Calculated properties

formula & symmetry & case & functional & remark & result \\
\hline
TiH$_2$ (titanium hydride) & Fm$\bar{3}$m, no. 225 & at the lattice parameters of ZrH$_2$ & DFT (PBEsol) & - & mean nearest-neighbour (NN) spacing 2.063 Å; mean distance d$_{avg}$ of the 8 nearest atoms from the Ti site 2.063 Å \\
ordered Ba$_{0.5}$Ca$_{0.5}$TiO$_3$ & P4/mmm, no. 123 & - & DFT (PBEsol) & - & m$_e$* 0.55 m_0 \\
ordered Ga$_{0.5}$Al$_{0.5}$Sb$_{0.25}$As$_{0.75}$ & R3m, no. 160 & +4.5% equibiaxial strain in (11$\bar{2}$0) & PET-OMat-S (machine-learned potential) & - & volume 27.0 Å³ per atom \\
ordered ZnSe$_{0.8}$Te$_{0.2}$ & Imm2, no. 44 & - & PBEsol+D3(BJ) & doubtful: it includes the strain energy of another functional's geometry & formation energy -0.53 eV per atom \\
Bi5Sb3Se12 & Pm & - & r²SCAN+rVV10 & - & m$_h$* (harmonic average over directions) 1.411 m_0 \\
TlSr$_2$AsCl$_2$ & P$\bar{6}$m2, no. 187 & - & DFT (PBEsol) & - & density ρ 4.678 g cm⁻³; mean nearest-neighbour (NN) spacing 3.094 Å; a-axis lattice constant 4.207 Å; lattice constant c 12.17 Å; mean distance d$_{avg}$ of the 6 nearest atoms from the Tl site 3.434 Å \\
TiGeSi$_2$O$_8$ & Imm2, no. 44 & - & MS2 & - & m$_h$* (harmonic average over directions) 1.460 m_0 \\
ordered Si$_{0.5}$Ge$_{0.25}$Sn$_{0.25}$ & P$\bar{4}$m2, no. 115 & - & DFT (PBEsol) & - & volume 24.0 Å³ per atom \\